A Zr atom (bonded to 6 O at 2.05 to 2.26 Å and 1 F at 2.25 Å; bonded to the added F; 3.0 Å into the orthorhombic Hf0.5Zr0.5O2 from the electrode's outer plane that the polarization points away from) at interstitial F (2.1 Å into the orthorhombic Hf0.5Zr0.5O2 from the electrode's outer plane that the polarization points away from) in a stack of o-Hf0.5Zr0.5O2 layer with TiN(111) contacts on both sides and a surplus of 5.6 O atoms per nm² was studied in PBEsol ΔSCF on r2SCAN geometries (remark: atoms' shifts narrowly missed their lab check; one small model of the interface; the oxide has a head-to-head domain wall; a final state screened by an electron from the metal, up to 1 eV under the poorly screened one; the oxide's binding energies are probably too high), where its Zr 3d binding energy relative to gas-phase ZrF4 (solid referenced to the Fermi level, gas to the vacuum level) equals -9.07 eV.